Simulation summary

r2SCAN meta-GGA predicts that an interstitial O atom in monoclinic YAl3N4 (Cm) (ordered alloy) has a QTAIM charge of the O atom with the defect in the +2 charge state of -1.63 e.